Relaxed structures from a DFT study of interstitial O at the C core of the basal 90° Shockley partial in SiC (P63mc)

They can include metastable forms and reference structures, such as a clean host or a free molecule. Learned potentials proposed many of the starting structures, and made any amorphous part.

The defect in the dipole's cell (C448OSi448, charge +2), relaxed in r2SCAN:
897
Lattice="19.5304 -20.1947 -1.4829 17.7455 20.1947 1.5496 0 0 12.3107" pbc="T T T"
C 19.091 -17.971 -0.013
Si 20.881 -17.343 -0.005
C 20.976 -15.453 0.011
C 15.684 -15.424 -0.004
Si 17.456 -14.801 0.006
Si 22.764 -14.823 0.019
C 17.496 -12.908 0.022
C 22.811 -12.923 0.036
Si 15.733 -12.276 0.02
Si 21.036 -12.285 0.032
C 10.427 -10.406 0.025
C 15.735 -10.396 0.033
C 21.051 -10.393 0.045
Si 13.964 -9.78 0.032
Si 19.272 -9.761 0.042
C 8.648 -7.935 0.015
C 13.944 -7.9 0.045
Si 10.423 -7.35 0.038
C 31.808 -5.32 0.034
Si 6.927 -4.858 0.001
Si 28.177 -4.577 0.04
C 6.999 -2.937 -0.014
C 33.728 -2.813 0.007
C 28.167 -2.603 0.005
Si 5.283 -2.256 -0.046
Si 31.958 -2.151 -0.013
Si 26.385 -12.318 0.052
C 26.397 -10.404 0.056
Si 24.617 -9.75 0.054
C 19.252 -7.865 0.056
C 24.615 -7.835 0.066
C 29.969 -7.831 0.055
Si 15.703 -7.263 0.052
Si 21.025 -7.232 0.063
Si 26.398 -7.18 0.068
C 10.415 -5.485 0.054
C 15.653 -5.378 0.07
C 20.972 -5.341 0.081
C 26.383 -5.259 0.081
Si 12.16 -4.828 0.057
Si 17.403 -4.731 0.077
Si 22.741 -4.694 0.091
C 12.11 -2.943 0.074
C 17.291 -2.838 0.096
C 22.625 -2.8 0.119
Si 10.368 -2.418 0.05
Si 15.504 -2.224 0.097
Si 20.801 -2.187 0.108
Si 26.225 -2.075 0.132
C 15.281 -0.338 0.122
C 20.582 -0.303 0.126
Si 7.272 0.236 0.069
Si 13.472 0.276 0.14
Si 18.781 0.323 0.11
Si 24.048 0.371 0.19
C 25.841 -0.219 0.299
C 29.615 -0.195 1.308
Si 31.403 0.386 1.434
Si 18.232 -17.332 1.528
C 18.322 -15.442 1.543
Si 14.828 -14.775 1.537
C 7.78 -5.466 1.543
C 4.412 -2.875 1.497
C 30.994 -2.761 1.539
Si 7.819 -2.425 1.548
Si 2.676 -2.218 1.49
Si 34.656 -2.187 1.541
Si 29.204 -2.051 1.506
O 7.717 -0.591 1.54
C 2.865 -0.32 1.464
C 34.867 -0.293 1.505
Si 4.639 0.309 1.467
Si 36.662 0.333 1.524
C 4.896 2.186 1.483
C 31.58 2.276 1.507
Si 6.723 2.797 1.507
Si 33.351 2.882 1.525
Si 28.162 3.024 1.529
C 6.804 4.68 1.521
C 28.175 4.874 1.545
Si 29.944 5.454 1.545
Si 10.426 10.433 1.545
C 15.796 12.308 1.537
C 21.098 12.291 1.547
Si 17.578 12.93 1.538
Si 12.237 12.972 1.533
C 17.638 14.824 1.522
C 22.905 14.78 1.536
Si 19.422 15.45 1.522
Si 14.091 15.483 1.514
C 19.543 17.35 1.498
Si 17.793 17.994 1.492
C 23.644 -15.468 1.56
Si 20.101 -14.811 1.552
C 14.854 -12.892 1.555
C 20.148 -12.914 1.568
C 25.483 -12.945 1.588
Si 13.089 -12.27 1.554
Si 18.379 -12.283 1.564
Si 23.706 -12.292 1.58
C 13.086 -10.401 1.567
C 18.388 -10.395 1.578
C 23.723 -10.391 1.59
Si 11.313 -9.802 1.566
Si 16.614 -9.766 1.575
Si 21.94 -9.755 1.587
Si 27.289 -9.751 1.598
C 11.302 -7.934 1.573
C 16.591 -7.876 1.589
C 21.929 -7.852 1.6
C 27.294 -7.824 1.604
Si 7.768 -7.342 1.551
Si 13.059 -7.299 1.584
Si 18.356 -7.245 1.596
Si 23.707 -7.211 1.607
Si 29.076 -7.174 1.592
C 13.022 -5.421 1.601
C 18.3 -5.357 1.613
C 23.667 -5.313 1.624
C 29.09 -5.24 1.58
Si 9.54 -4.876 1.583
Si 14.761 -4.755 1.608
Si 20.06 -4.715 1.622
Si 30.919 -4.662 1.57
Si 25.446 -4.647 1.63
C 9.537 -2.981 1.602
C 14.651 -2.859 1.627
C 19.941 -2.821 1.643
Si 12.868 -2.267 1.631
Si 18.137 -2.202 1.637
C 17.928 -0.316 1.649
C 10.477 2.065 1.597
C 15.942 2.2 1.622
C 21.251 2.232 1.635
C 26.427 2.393 1.638
Si 12.3 2.757 1.608
Si 17.708 2.838 1.622
Si 22.989 2.88 1.64
C 12.228 4.656 1.584
C 17.616 4.726 1.601
C 22.921 4.766 1.609
Si 8.621 5.276 1.554
Si 14.019 5.326 1.588
Si 19.382 5.367 1.602
Si 24.663 5.436 1.597
C 8.633 7.205 1.551
C 13.987 7.232 1.572
C 19.339 7.261 1.583
C 24.642 7.309 1.58
C 29.951 7.325 1.562
Si 12.201 7.858 1.564
Si 17.558 7.879 1.577
Si 22.868 7.899 1.582
Si 28.178 7.926 1.565
C 12.203 9.77 1.55
C 17.548 9.771 1.56
C 22.856 9.776 1.569
Si 15.773 10.406 1.553
Si 21.087 10.399 1.563
Si 26.397 10.387 1.571
Si 22.867 12.889 1.551
C 25.353 -2.747 1.667
Si 23.491 -2.156 1.663
C 12.501 -0.392 1.657
C 23.222 -0.278 1.714
Si 10.584 0.169 1.681
Si 16.121 0.308 1.651
Si 21.425 0.34 1.67
Si 26.621 0.547 1.88
Si 28.828 0.55 2.811
Si 5.268 -2.262 3.046
C 5.455 -0.355 3.008
C 32.229 -0.263 2.988
Si 7.218 0.226 3.003
Si 2.02 0.324 3.013
Si 34.023 0.349 3.039
C 7.621 2.075 3.01
C 2.216 2.212 3.02
C 29.004 2.398 3.047
Si 4.017 2.839 3.029
C 16.885 17.362 3.037
C 19.089 -17.971 3.069
Si 20.879 -17.342 3.08
C 20.975 -15.451 3.091
C 15.684 -15.424 3.074
Si 17.455 -14.801 3.084
Si 22.763 -14.821 3.101
C 17.496 -12.908 3.1
C 22.81 -12.921 3.115
Si 15.733 -12.276 3.097
Si 21.036 -12.285 3.111
Si 26.386 -12.315 3.132
C 10.426 -10.407 3.101
C 15.735 -10.396 3.11
C 21.051 -10.392 3.123
C 26.397 -10.402 3.135
Si 13.964 -9.779 3.108
Si 19.272 -9.761 3.12
Si 24.617 -9.749 3.132
C 8.647 -7.938 3.091
C 13.943 -7.898 3.12
C 19.252 -7.865 3.133
C 24.615 -7.834 3.144
C 29.969 -7.83 3.132
Si 10.418 -7.343 3.105
Si 15.701 -7.261 3.128
Si 21.025 -7.232 3.141
Si 26.398 -7.18 3.146
C 10.404 -5.477 3.116
C 15.648 -5.375 3.144
C 31.808 -5.32 3.112
Si 6.914 -4.863 3.079
Si 12.142 -4.813 3.14
Si 28.177 -4.577 3.117
C 6.967 -2.98 3.055
C 33.729 -2.813 3.086
C 28.167 -2.603 3.083
Si 31.959 -2.151 3.066
C 34.197 2.239 3.063
Si 9.524 2.668 3.121
Si 30.761 2.945 3.053
C 9.512 4.6 3.105
C 14.932 4.704 3.132
C 20.277 4.741 3.145
C 25.544 4.838 3.137
C 30.808 4.819 3.079
Si 5.913 5.343 3.058
Si 11.314 5.285 3.117
Si 16.71 5.352 3.134
Si 22.032 5.385 3.143
Si 27.298 5.471 3.094
C 11.305 7.207 3.103
C 16.669 7.25 3.117
C 21.995 7.273 3.124
C 27.293 7.334 3.102
Si 9.527 7.859 3.091
Si 14.883 7.87 3.109
Si 20.219 7.885 3.119
Si 25.519 7.918 3.115
C 9.534 9.78 3.084
C 14.879 9.769 3.093
C 20.205 9.771 3.103
C 25.51 9.784 3.11
Si 13.101 10.413 3.087
Si 18.434 10.403 3.097
Si 23.737 10.392 3.106
C 13.122 12.324 3.074
C 18.453 12.3 3.08
C 23.74 12.273 3.093
Si 14.913 12.942 3.073
Si 20.225 12.916 3.083
C 14.969 14.839 3.057
C 20.278 14.809 3.067
Si 22.05 15.417 3.072
Si 16.767 15.463 3.057
C 20.972 -5.34 3.158
C 26.383 -5.259 3.159
Si 17.399 -4.728 3.152
Si 22.742 -4.694 3.168
C 12.071 -2.924 3.165
C 17.279 -2.835 3.169
C 22.625 -2.8 3.196
Si 10.312 -2.38 3.202
Si 15.485 -2.22 3.167
Si 20.802 -2.187 3.184
Si 26.226 -2.075 3.209
C 15.229 -0.336 3.177
C 20.583 -0.303 3.202
Si 13.384 0.269 3.197
Si 18.782 0.324 3.183
C 13.233 2.16 3.153
C 18.61 2.216 3.163
C 23.867 2.263 3.186
Si 15.019 2.813 3.152
Si 20.362 2.854 3.168
Si 25.568 2.974 3.174
Si 24.05 0.371 3.267
C 9.823 -0.553 3.418
C 25.842 -0.219 3.376
C 8.252 -0.569 4.216
C 29.615 -0.195 4.386
Si 31.402 0.386 4.512
Si 18.23 -17.331 4.607
C 23.647 -15.468 4.639
C 18.321 -15.441 4.622
Si 14.827 -14.775 4.615
Si 20.1 -14.809 4.631
C 14.853 -12.892 4.633
C 20.147 -12.913 4.646
Si 13.088 -12.27 4.631
Si 18.379 -12.282 4.642
C 13.085 -10.401 4.643
Si 11.312 -9.801 4.64
C 11.299 -7.932 4.644
Si 7.764 -7.349 4.628
C 7.777 -5.486 4.617
Si 30.919 -4.662 4.648
C 4.407 -2.881 4.583
C 30.994 -2.761 4.617
Si 7.876 -2.397 4.565
Si 2.678 -2.216 4.576
Si 34.655 -2.187 4.622
Si 29.203 -2.051 4.583
C 2.867 -0.319 4.555
C 34.865 -0.293 4.587
Si 4.653 0.307 4.553
Si 36.659 0.334 4.611
C 4.901 2.189 4.563
C 31.58 2.276 4.585
Si 6.738 2.782 4.569
Si 33.351 2.883 4.603
Si 28.162 3.024 4.607
C 6.807 4.675 4.591
C 28.175 4.873 4.622
Si 8.621 5.281 4.635
Si 29.944 5.453 4.622
C 8.632 7.209 4.63
C 13.989 7.235 4.65
C 29.951 7.325 4.64
Si 12.202 7.86 4.641
Si 28.178 7.925 4.642
C 12.203 9.772 4.627
C 17.548 9.771 4.637
C 22.855 9.774 4.646
Si 10.426 10.434 4.622
Si 15.772 10.405 4.63
Si 21.085 10.397 4.641
Si 26.397 10.386 4.648
C 15.795 12.307 4.614
C 21.094 12.286 4.625
Si 17.576 12.929 4.616
Si 22.863 12.884 4.63
Si 12.237 12.972 4.61
C 17.635 14.823 4.601
C 22.895 14.766 4.616
Si 19.418 15.448 4.604
Si 14.091 15.483 4.592
C 19.536 17.347 4.585
Si 17.787 17.993 4.576
C 17.975 19.89 4.553
C 25.485 -12.949 4.666
Si 23.707 -12.293 4.659
C 18.387 -10.394 4.655
C 23.724 -10.392 4.668
Si 16.614 -9.766 4.652
Si 21.941 -9.755 4.665
Si 27.289 -9.75 4.677
C 16.591 -7.876 4.664
C 21.929 -7.853 4.678
C 27.294 -7.824 4.682
Si 13.057 -7.298 4.657
Si 18.356 -7.244 4.672
Si 23.708 -7.211 4.685
Si 29.076 -7.173 4.67
C 13.021 -5.421 4.673
C 18.3 -5.356 4.687
C 23.667 -5.313 4.702
C 29.09 -5.239 4.658
Si 9.543 -4.912 4.668
Si 14.76 -4.754 4.684
Si 20.06 -4.715 4.698
Si 25.447 -4.647 4.708
C 9.553 -3.076 4.71
C 14.654 -2.86 4.703
C 19.94 -2.821 4.717
C 25.353 -2.747 4.744
Si 12.874 -2.263 4.713
Si 18.135 -2.202 4.707
Si 23.492 -2.156 4.74
C 17.922 -0.316 4.714
Si 16.109 0.308 4.708
Si 21.427 0.34 4.745
C 10.497 2.082 4.687
C 15.939 2.2 4.692
C 21.252 2.232 4.712
C 26.427 2.393 4.716
Si 12.304 2.768 4.686
Si 17.706 2.838 4.695
Si 22.989 2.88 4.717
C 12.233 4.665 4.662
C 17.615 4.726 4.677
C 22.921 4.766 4.686
Si 14.022 5.33 4.665
Si 19.381 5.367 4.678
Si 24.663 5.436 4.674
C 19.339 7.26 4.66
C 24.642 7.309 4.658
Si 17.557 7.879 4.654
Si 22.868 7.898 4.659
C 12.554 -0.382 4.771
C 23.223 -0.278 4.791
Si 10.681 0.19 4.867
Si 26.621 0.547 4.959
Si 7.468 0.219 5.865
Si 28.827 0.55 5.889
C 5.599 -0.356 6.016
C 19.09 -17.969 6.146
Si 6.927 -4.853 6.144
C 7.002 -2.976 6.11
Si 5.318 -2.252 6.099
Si 31.958 -2.151 6.144
C 32.227 -0.263 6.067
Si 2.036 0.325 6.097
Si 34.021 0.349 6.118
C 7.674 2.107 6.074
C 2.223 2.214 6.101
C 34.195 2.239 6.142
C 29.003 2.398 6.125
Si 4.029 2.838 6.105
Si 30.761 2.945 6.13
Si 5.92 5.336 6.135
C 14.969 14.839 6.135
C 20.277 14.806 6.146
Si 16.767 15.463 6.137
C 16.884 17.362 6.119
Si 20.882 -17.34 6.155
C 15.683 -15.423 6.152
C 20.976 -15.45 6.169
Si 17.455 -14.8 6.161
Si 22.766 -14.822 6.178
C 17.496 -12.907 6.178
C 22.811 -12.922 6.194
Si 15.733 -12.276 6.175
Si 21.037 -12.285 6.189
Si 26.387 -12.318 6.21
C 10.427 -10.407 6.178
C 15.735 -10.396 6.187
C 21.051 -10.392 6.2
C 26.397 -10.403 6.213
Si 13.964 -9.78 6.184
Si 19.272 -9.761 6.197
Si 24.618 -9.75 6.21
C 8.647 -7.941 6.17
C 13.943 -7.9 6.194
C 19.252 -7.865 6.21
C 24.615 -7.834 6.221
C 29.969 -7.83 6.21
Si 10.423 -7.357 6.186
Si 15.702 -7.262 6.203
Si 21.025 -7.232 6.218
Si 26.398 -7.18 6.224
C 10.416 -5.503 6.2
C 15.652 -5.377 6.218
C 20.972 -5.341 6.234
C 26.383 -5.259 6.237
C 31.807 -5.32 6.19
Si 12.15 -4.824 6.216
Si 17.402 -4.73 6.228
Si 22.742 -4.694 6.245
Si 28.177 -4.577 6.195
C 12.095 -2.938 6.247
C 17.289 -2.837 6.244
C 33.727 -2.813 6.165
C 28.167 -2.603 6.16
Si 15.501 -2.221 6.239
C 13.253 2.168 6.228
C 18.609 2.216 6.237
Si 9.549 2.695 6.195
Si 15.03 2.82 6.227
Si 20.362 2.854 6.244
C 9.526 4.62 6.186
C 14.938 4.709 6.208
C 20.277 4.741 6.222
C 25.544 4.838 6.215
C 30.808 4.819 6.156
Si 11.323 5.296 6.195
Si 16.714 5.355 6.211
Si 22.032 5.385 6.221
Si 27.298 5.47 6.171
C 11.309 7.215 6.181
C 16.671 7.252 6.195
C 21.996 7.273 6.201
C 27.293 7.333 6.179
Si 9.529 7.862 6.169
Si 14.885 7.872 6.186
Si 20.219 7.885 6.197
Si 25.519 7.917 6.193
C 9.534 9.782 6.162
C 14.88 9.77 6.171
C 20.205 9.77 6.182
C 25.51 9.783 6.188
Si 13.102 10.414 6.164
Si 18.434 10.402 6.174
Si 23.736 10.388 6.184
C 13.122 12.325 6.152
C 18.452 12.299 6.158
C 23.737 12.266 6.171
Si 14.913 12.942 6.151
Si 20.225 12.915 6.161
Si 22.05 15.415 6.152
C 22.625 -2.8 6.273
Si 10.339 -2.407 6.267
Si 20.802 -2.187 6.259
Si 26.225 -2.075 6.287
C 15.274 -0.336 6.252
C 20.583 -0.303 6.275
Si 13.458 0.277 6.269
Si 18.782 0.323 6.253
Si 24.049 0.371 6.345
C 23.866 2.263 6.263
Si 25.568 2.974 6.252
C 9.917 -0.573 6.519
C 25.841 -0.219 6.454
C 8.341 -0.555 7.243
C 29.613 -0.195 7.464
Si 7.914 -2.38 7.605
Si 2.704 -2.213 7.647
C 2.934 -0.317 7.62
Si 4.76 0.3 7.588
Si 31.401 0.387 7.59
C 4.934 2.184 7.631
Si 6.77 2.775 7.625
C 17.984 19.891 7.638
Si 18.23 -17.33 7.683
C 23.652 -15.475 7.714
C 18.321 -15.44 7.699
Si 14.827 -14.775 7.693
Si 20.1 -14.809 7.708
C 25.487 -12.958 7.745
C 14.854 -12.892 7.71
C 20.147 -12.913 7.723
Si 13.089 -12.271 7.709
Si 18.379 -12.282 7.72
Si 23.71 -12.297 7.736
C 13.087 -10.403 7.721
C 18.388 -10.395 7.733
C 23.725 -10.394 7.746
Si 11.314 -9.807 7.719
Si 16.614 -9.767 7.729
Si 21.941 -9.756 7.743
C 11.305 -7.942 7.724
C 16.591 -7.877 7.741
Si 7.765 -7.346 7.705
Si 13.062 -7.305 7.734
Si 18.356 -7.245 7.75
Si 29.076 -7.173 7.748
C 7.781 -5.478 7.694
C 13.032 -5.431 7.748
C 29.089 -5.239 7.736
Si 9.553 -4.923 7.739
Si 30.918 -4.662 7.726
C 4.441 -2.868 7.652
C 30.992 -2.761 7.695
Si 34.656 -2.186 7.7
Si 29.203 -2.051 7.661
C 34.866 -0.292 7.665
Si 36.661 0.335 7.687
C 31.579 2.276 7.663
Si 33.35 2.883 7.681
Si 28.162 3.024 7.684
C 6.82 4.671 7.67
C 12.244 4.673 7.739
C 28.175 4.873 7.7
Si 8.629 5.287 7.712
Si 14.029 5.335 7.742
Si 29.944 5.453 7.7
C 8.635 7.212 7.708
C 13.993 7.239 7.728
C 19.34 7.261 7.739
C 24.642 7.308 7.736
C 29.951 7.324 7.717
Si 12.205 7.864 7.718
Si 17.559 7.881 7.732
Si 22.868 7.898 7.738
Si 28.178 7.925 7.719
C 12.204 9.774 7.706
C 17.548 9.772 7.716
C 22.855 9.773 7.725
Si 10.427 10.435 7.7
Si 15.773 10.407 7.708
Si 21.086 10.398 7.718
Si 26.396 10.384 7.726
C 15.795 12.308 7.693
C 21.096 12.287 7.702
Si 17.577 12.929 7.694
Si 22.866 12.886 7.706
Si 12.237 12.972 7.688
C 17.637 14.823 7.68
C 22.904 14.768 7.692
Si 19.421 15.449 7.682
Si 14.09 15.483 7.671
C 19.541 17.348 7.668
Si 17.792 17.994 7.658
Si 27.289 -9.75 7.754
C 21.929 -7.853 7.755
C 27.294 -7.824 7.76
Si 23.707 -7.211 7.762
C 18.302 -5.358 7.765
C 23.667 -5.313 7.78
Si 14.77 -4.76 7.76
Si 20.062 -4.716 7.775
Si 25.446 -4.647 7.786
C 9.575 -3.088 7.781
C 14.679 -2.866 7.779
C 19.945 -2.823 7.795
C 25.352 -2.747 7.822
Si 12.911 -2.269 7.78
Si 18.144 -2.203 7.784
Si 23.49 -2.156 7.818
C 12.65 -0.381 7.83
C 17.942 -0.318 7.79
Si 16.144 0.309 7.782
Si 21.423 0.339 7.823
C 10.533 2.078 7.759
C 15.948 2.202 7.769
C 21.25 2.231 7.789
C 26.427 2.393 7.794
Si 12.328 2.778 7.761
Si 17.712 2.84 7.773
Si 22.988 2.879 7.795
C 17.618 4.728 7.754
C 22.921 4.765 7.764
Si 19.383 5.368 7.756
Si 24.663 5.435 7.752
C 23.22 -0.278 7.868
Si 10.822 0.184 7.895
Si 26.62 0.547 8.037
Si 7.536 0.229 8.867
Si 28.826 0.55 8.967
C 5.672 -0.355 9.112
C 32.227 -0.263 9.144
C 19.092 -17.97 9.22
Si 20.884 -17.342 9.225
C 20.976 -15.451 9.244
C 15.683 -15.423 9.23
Si 17.455 -14.8 9.239
C 8.648 -7.938 9.248
Si 6.942 -4.843 9.221
C 7.042 -2.922 9.197
C 33.727 -2.813 9.241
C 28.166 -2.603 9.238
Si 5.335 -2.242 9.176
Si 31.957 -2.15 9.221
Si 2.057 0.325 9.155
Si 34.02 0.35 9.194
C 7.704 2.099 9.162
C 2.232 2.213 9.171
C 34.195 2.24 9.219
C 29.003 2.398 9.203
Si 4.04 2.83 9.17
Si 30.76 2.945 9.208
C 30.807 4.82 9.234
Si 5.927 5.322 9.213
Si 27.298 5.471 9.249
Si 9.53 7.862 9.248
C 9.535 9.782 9.24
C 14.88 9.772 9.25
Si 13.102 10.414 9.243
C 13.122 12.325 9.23
C 18.455 12.301 9.236
C 23.739 12.269 9.248
Si 14.914 12.942 9.229
Si 20.229 12.919 9.237
C 14.969 14.839 9.213
C 20.287 14.811 9.223
Si 22.064 15.425 9.222
Si 16.767 15.463 9.214
C 16.884 17.361 9.197
Si 22.766 -14.825 9.252
C 17.496 -12.908 9.255
C 22.811 -12.924 9.269
Si 15.733 -12.276 9.253
Si 21.037 -12.286 9.265
Si 26.387 -12.319 9.286
C 10.428 -10.407 9.257
C 15.736 -10.396 9.266
C 21.051 -10.393 9.278
C 26.398 -10.404 9.29
Si 13.964 -9.782 9.263
Si 19.272 -9.761 9.275
Si 24.618 -9.75 9.288
C 13.944 -7.902 9.274
C 19.252 -7.865 9.288
C 24.615 -7.835 9.299
C 29.969 -7.83 9.288
Si 10.427 -7.363 9.263
Si 15.703 -7.264 9.282
Si 21.025 -7.232 9.296
Si 26.398 -7.18 9.301
C 10.426 -5.51 9.274
C 15.656 -5.38 9.297
C 20.972 -5.341 9.313
C 26.383 -5.259 9.314
C 31.807 -5.32 9.268
Si 12.167 -4.839 9.29
Si 17.407 -4.732 9.306
Si 22.741 -4.694 9.324
Si 28.177 -4.577 9.273
C 12.135 -2.955 9.316
C 17.3 -2.84 9.323
Si 10.393 -2.447 9.309
Si 15.518 -2.225 9.317
Si 20.802 -2.188 9.339
C 15.318 -0.338 9.325
Si 13.531 0.282 9.33
Si 18.782 0.323 9.337
C 13.268 2.171 9.307
C 18.609 2.215 9.318
C 23.865 2.263 9.341
Si 9.583 2.696 9.264
Si 15.042 2.825 9.306
Si 20.361 2.853 9.323
Si 25.568 2.974 9.33
C 9.536 4.619 9.26
C 14.943 4.713 9.287
C 20.277 4.74 9.3
C 25.544 4.838 9.292
Si 11.329 5.301 9.27
Si 16.718 5.357 9.289
Si 22.032 5.385 9.299
C 11.311 7.217 9.258
C 16.673 7.254 9.273
C 21.996 7.273 9.28
C 27.293 7.334 9.257
Si 14.887 7.875 9.265
Si 20.22 7.886 9.276
Si 25.519 7.917 9.271
C 20.206 9.772 9.26
C 25.51 9.782 9.266
Si 18.435 10.404 9.253
Si 23.736 10.39 9.262
C 22.625 -2.8 9.351
Si 26.225 -2.075 9.365
C 20.582 -0.304 9.357
Si 24.047 0.371 9.423
C 10.143 -0.57 9.483
C 25.84 -0.219 9.532
C 8.785 -0.424 10.079
C 29.614 -0.195 10.542
C 4.437 -2.865 10.72
Si 2.697 -2.213 10.716
Si 29.203 -2.051 10.739
C 2.927 -0.318 10.685
C 34.868 -0.292 10.737
Si 4.742 0.303 10.657
Si 31.401 0.387 10.668
C 4.928 2.178 10.707
C 31.579 2.276 10.74
Si 6.764 2.735 10.717
Si 14.09 15.483 10.748
C 19.548 17.35 10.735
Si 17.797 17.995 10.729
C 17.998 19.891 10.705
Si 18.232 -17.331 10.759
C 23.649 -15.474 10.788
C 18.322 -15.441 10.776
Si 14.827 -14.775 10.771
Si 20.101 -14.81 10.784
C 25.485 -12.955 10.818
C 14.854 -12.892 10.788
C 20.148 -12.914 10.801
Si 13.089 -12.27 10.787
Si 18.379 -12.283 10.798
Si 23.708 -12.296 10.812
C 13.087 -10.401 10.8
C 18.388 -10.395 10.811
C 23.724 -10.394 10.823
Si 11.313 -9.803 10.8
Si 16.614 -9.767 10.808
Si 21.941 -9.756 10.82
Si 27.289 -9.751 10.831
C 11.303 -7.936 10.809
C 16.591 -7.877 10.821
C 21.929 -7.853 10.833
C 27.294 -7.824 10.837
Si 7.765 -7.346 10.782
Si 13.063 -7.306 10.816
Si 18.356 -7.245 10.829
Si 23.707 -7.211 10.84
Si 29.076 -7.174 10.826
C 7.783 -5.47 10.776
C 13.034 -5.431 10.832
C 18.301 -5.357 10.846
C 29.089 -5.24 10.814
Si 9.563 -4.937 10.81
Si 14.775 -4.763 10.84
Si 30.918 -4.662 10.803
C 9.594 -3.101 10.831
C 30.993 -2.761 10.772
Si 7.915 -2.502 10.762
Si 34.657 -2.186 10.774
Si 36.665 0.335 10.756
C 10.553 2.077 10.829
Si 12.339 2.791 10.838
Si 33.35 2.883 10.758
Si 28.162 3.024 10.762
C 6.824 4.644 10.754
C 12.248 4.678 10.817
C 17.617 4.727 10.834
C 22.921 4.765 10.842
C 28.175 4.874 10.778
Si 8.628 5.277 10.786
Si 14.032 5.338 10.821
Si 19.383 5.367 10.835
Si 24.663 5.436 10.83
Si 29.944 5.454 10.778
C 8.634 7.206 10.785
C 13.994 7.24 10.805
C 19.34 7.261 10.817
C 24.642 7.309 10.814
C 29.951 7.325 10.795
Si 12.205 7.862 10.797
Si 17.559 7.881 10.81
Si 22.868 7.898 10.815
Si 28.178 7.926 10.798
C 12.204 9.773 10.784
C 17.549 9.773 10.794
C 22.856 9.775 10.803
Si 10.427 10.435 10.778
Si 15.774 10.407 10.787
Si 21.088 10.4 10.796
Si 26.397 10.385 10.804
C 15.796 12.309 10.771
C 21.101 12.293 10.78
Si 17.579 12.93 10.771
Si 22.871 12.893 10.782
Si 12.237 12.972 10.766
C 17.639 14.824 10.756
C 22.916 14.784 10.768
Si 19.425 15.451 10.756
C 23.667 -5.313 10.857
Si 20.061 -4.716 10.855
Si 25.446 -4.647 10.863
C 14.692 -2.872 10.858
C 19.944 -2.822 10.876
C 25.352 -2.747 10.9
Si 12.932 -2.279 10.857
Si 18.142 -2.204 10.868
Si 23.49 -2.156 10.896
C 12.754 -0.389 10.885
C 17.935 -0.318 10.88
C 23.22 -0.278 10.947
Si 11.009 0.206 10.905
Si 16.133 0.308 10.878
Si 21.423 0.339 10.903
C 15.945 2.2 10.854
C 21.25 2.231 10.868
C 26.427 2.393 10.871
Si 17.71 2.839 10.854
Si 22.988 2.879 10.873
Si 26.62 0.547 11.114
C 8.699 -0.457 11.469
Si 28.827 0.55 12.045
C 5.525 -0.358 12.226
C 32.229 -0.263 12.22
Si 2.04 0.324 12.225
C 2.224 2.211 12.245
Si 4.028 2.832 12.248
C 10.004 -0.557 12.278
Si 34.023 0.349 12.27
C 7.646 2.073 12.315
C 34.196 2.239 12.295
C 29.003 2.398 12.28
Si 9.557 2.673 12.346
Si 30.761 2.945 12.286
C 9.521 4.601 12.333
C 30.808 4.82 12.312
Si 5.921 5.329 12.284
Si 11.321 5.29 12.348
Si 27.298 5.471 12.327
C 11.306 7.21 12.336
C 27.293 7.334 12.336
Si 9.528 7.859 12.324
Si 14.884 7.872 12.344
Si 25.519 7.918 12.349
C 9.534 9.78 12.317
C 14.88 9.77 12.328
C 20.207 9.773 12.337
C 25.51 9.784 12.344
Si 13.102 10.413 12.321
Si 18.435 10.404 12.33
Si 23.736 10.391 12.339
C 13.123 12.325 12.307
C 18.456 12.302 12.313
C 23.739 12.272 12.326
Si 14.914 12.942 12.306
Si 20.229 12.919 12.315
C 14.97 14.839 12.29
C 20.287 14.812 12.299
Si 22.061 15.425 12.298
Si 16.768 15.463 12.29
C 16.886 17.362 12.269
C 13.251 2.164 12.394
C 18.609 2.215 12.398
C 23.866 2.263 12.419
Si 15.032 2.819 12.39
Si 20.361 2.853 12.402
Si 25.568 2.974 12.408
C 14.937 4.708 12.366
C 20.277 4.74 12.379
C 25.544 4.838 12.37
Si 16.714 5.354 12.368
Si 22.032 5.385 12.377
C 16.67 7.252 12.351
C 21.996 7.274 12.357
Si 20.219 7.886 12.353
C 17.988 19.89 13.777
